Simulation summary

Within r2SCAN meta-GGA, B6O16Ra3Si2 in P-1, no. 2 is found to have an average QTAIM atomic volume of Ra of 26.6 Å³, an average QTAIM atomic volume of Si of 2.8 Å³, an average QTAIM atomic volume of B of 1.3 Å³ and an average QTAIM atomic volume of O of 14.5 Å³.
Within r2SCAN meta-GGA, intermetallic Ca2NiRh2 in Immm, no. 71 is found to have an average QTAIM atomic volume of Ca of 13.9 Å³, an average QTAIM atomic volume of Ni of 19.4 Å³ and an average QTAIM atomic volume of Rh of 24.9 Å³.
Within r2SCAN meta-GGA, the protactinium copper phosphide PaCuP2 in I4/mmm, no. 139 is found to have an average QTAIM atomic volume of Pa of 18.8 Å³, an average QTAIM atomic volume of Cu of 11.8 Å³ and an average QTAIM atomic volume of P of 18.5 Å³.
intermetallic LaY2Cu6 in P6/mmm, no. 191 was studied in r2SCAN meta-GGA, where its average QTAIM atomic volume of La equals 21.5 Å³, its average QTAIM atomic volume of Y equals 16.1 Å³ and its average QTAIM atomic volume of Cu equals 19.5 Å³.
Within r2SCAN meta-GGA, the barium rhodium ruthenium oxide Ba3Rh2RuO9 in R3m, no. 160 is found to have an average QTAIM atomic volume of Ba of 22.3 Å³, an average QTAIM atomic volume of Rh of 10.7 Å³, an average QTAIM atomic volume of Ru of 9.7 Å³ and an average QTAIM atomic volume of O of 12.2 Å³.
the rhodium zinc boride Rh4ZnB3 in Pmmm, no. 47 was studied in r2SCAN meta-GGA, where its average QTAIM atomic volume of Rh equals 14.3 Å³, its average QTAIM atomic volume of Zn equals 11.4 Å³ and its average QTAIM atomic volume of B equals 6.8 Å³.
Within r²SCAN+rVV10, ClCs6F2H3 in C2/m, no. 12 is found to have an average QTAIM atomic volume of Cs of 39.6 Å³, an average QTAIM atomic volume of H of 20.3 Å³, an average QTAIM atomic volume of Cl of 35.5 Å³ and an average QTAIM atomic volume of F of 19.2 Å³.
Within r2SCAN meta-GGA, intermetallic La3Pd8Zn in R3m, no. 160 is found to have an average QTAIM atomic volume of La of 20.8 Å³, an average QTAIM atomic volume of Pd of 19.1 Å³ and an average QTAIM atomic volume of Zn of 17.5 Å³.
Within r2SCAN meta-GGA, the lanthanum manganese silicide LaMn3Si2 in C2/m, no. 12 is found to have an average QTAIM atomic volume of La of 22.5 Å³, an average QTAIM atomic volume of Mn of 14.1 Å³ and an average QTAIM atomic volume of Si of 21.7 Å³.
Within r²SCAN+rVV10, intermetallic Ba5Bi4 in Cmce, no. 64 is found to have an average QTAIM atomic volume of Ba of 31.8 Å³ and an average QTAIM atomic volume of Bi of 56.1 Å³.
Within r2SCAN meta-GGA, intermetallic Ca5Mg4Rh4 in I4/m, no. 87 is found to have an average QTAIM atomic volume of Ca of 15.5 Å³, an average QTAIM atomic volume of Mg of 8.5 Å³ and an average QTAIM atomic volume of Rh of 44.2 Å³.
intermetallic IrSn2 in Fm-3m, no. 225 was studied in r2SCAN meta-GGA, where its average QTAIM atomic volume of Ir equals 24.4 Å³ and its average QTAIM atomic volume of Sn equals 20.1 Å³.
the potassium lithium aluminum hydride K2LiAlH6 in R-3m, no. 166 was studied in r2SCAN meta-GGA, where its average QTAIM atomic volume of K equals 19.5 Å³, its average QTAIM atomic volume of Li equals 3.6 Å³, its average QTAIM atomic volume of Al equals 4.6 Å³ and its average QTAIM atomic volume of H equals 12.3 Å³.
intermetallic Ti4TaRu in C2/m, no. 12 was studied in r2SCAN meta-GGA, where its average QTAIM atomic volume of Ti equals 12.2 Å³, its average QTAIM atomic volume of Ta equals 23.6 Å³ and its average QTAIM atomic volume of Ru equals 25.5 Å³.
Within r2SCAN meta-GGA, the hafnium titanium indium nitride HfTiInN in P-3m1, no. 164 is found to have an average QTAIM atomic volume of Hf of 14.6 Å³, an average QTAIM atomic volume of Ti of 10.5 Å³, an average QTAIM atomic volume of In of 25.2 Å³ and an average QTAIM atomic volume of N of 12.0 Å³.
As4HfNi2Pd2TiZr in Pm, no. 6 was studied in r2SCAN meta-GGA, where its average QTAIM atomic volume of Hf equals 13.5 Å³, its average QTAIM atomic volume of Zr equals 13.4 Å³, its average QTAIM atomic volume of Ti equals 10.7 Å³, its average QTAIM atomic volume of Ni equals 12.5 Å³, its average QTAIM atomic volume of Pd equals 18.3 Å³ and its average QTAIM atomic volume of As equals 20.6 Å³.
Within r2SCAN meta-GGA, intermetallic VNi4Pt4 in P1, no. 1 is found to have an average QTAIM atomic volume of V of 8.9 Å³, an average QTAIM atomic volume of Ni of 10.5 Å³ and an average QTAIM atomic volume of Pt of 16.6 Å³.
LaFe10Si2 in Immm was studied in r2SCAN meta-GGA, where its average QTAIM atomic volume of La equals 19.1 Å³, its average QTAIM atomic volume of Fe equals 12.4 Å³ and its average QTAIM atomic volume of Si equals 15.8 Å³.
intermetallic Y4Pt3Zn in Pmm2, no. 25 was studied in r2SCAN meta-GGA, where its average QTAIM atomic volume of Y equals 15.9 Å³, its average QTAIM atomic volume of Pt equals 30.4 Å³ and its average QTAIM atomic volume of Zn equals 24.6 Å³.
C36H26S4 in P-1, no. 2 was studied in r²SCAN+rVV10, where its average QTAIM atomic volume of C equals 10.7 Å³, its average QTAIM atomic volume of H equals 6.7 Å³ and its average QTAIM atomic volume of S equals 22.8 Å³.
Within r²SCAN+U+rVV10, the iron technetium chloride Fe2TcCl8 in C2/m, no. 12 is found to have an average QTAIM atomic volume of Fe of 12.9 Å³, an average QTAIM atomic volume of Tc of 12.4 Å³ and an average QTAIM atomic volume of Cl of 29.6 Å³.
Within r2SCAN meta-GGA, B3BiF12 in P63/m, no. 176 is found to have an average QTAIM atomic volume of Bi of 15.2 Å³, an average QTAIM atomic volume of B of 1.0 Å³ and an average QTAIM atomic volume of F of 14.4 Å³.
intermetallic Pt9In2Al in P4/mmm, no. 123 was studied in r2SCAN meta-GGA, where its average QTAIM atomic volume of Pt equals 17.5 Å³, its average QTAIM atomic volume of In equals 12.8 Å³ and its average QTAIM atomic volume of Al equals 5.1 Å³.
Mg5Ga4Sn in P4/mmm was studied in r2SCAN meta-GGA, where its average QTAIM atomic volume of Mg equals 7.0 Å³, its average QTAIM atomic volume of Ga equals 31.3 Å³ and its average QTAIM atomic volume of Sn equals 35.1 Å³.